Calculations on a Ga atom (neighbours O at 1.87, 1.88 and 1.88 Å; nearest metal Ga at 3.12 Å; 1.55 Å from the defect) with the most spin in its sphere at an O vacancy (charge +1; the missing O was bonded to 3 Ga; nearest metals Ga at 1.5 Å, Ga at 2.4 Å, Ga at 2.7 Å, Ga at 2.8 Å and Ga at 3.1 Å) in amorphous In-Ga-O with In:Ga = 1:5 with LAK on r²SCAN geometries (remark: a learned potential made the glass; it may ionize in a larger cell; this form is never the stable one in HSE06) yield a net s spin on the atom (in its PAW sphere) of 0.181 electrons, a net p spin on the atom (in its PAW sphere) of 0.102 electrons and a net d spin on the atom (in its PAW sphere) of -0.002 electrons.